[r²SCAN] interstitial O near the SiO₂/Al₀.₂₅Ga₀.₇₅N interfaces on both polar faces, 5.7 Å into the amorphous SiO2 from interface 2, the N face, (000-1), of Al0.25Ga0.75N against SiO2, bonded to 1 O + 1 Si at charge +1, bonded to 1 Ga + 1 Si at charge -2 (remark: one site in one model; one charge is only metastable; the same calculation in HSE06 missed its lab check): E_t − E_v (+1/0), Al₀.₂₅Ga₀.₇₅N = -0.11 eV